PdV [No. 221] by DFT (LDA) → electronic DOS in a window of about ±0.2 eV centered on the Fermi energy 1.780 states/eV per atom, maximum site-projected spin moment 1.302 Bohr magnetons
V6CN5 [No. 164] by DFT-r2SCAN → average volume per atom 8.7 Å³ per atom